{"formula": "orthorhombic SbO5P", "sg": "P2_12_12_1", "xc": "HSE", "calculated bandgap [eV]": 4.65}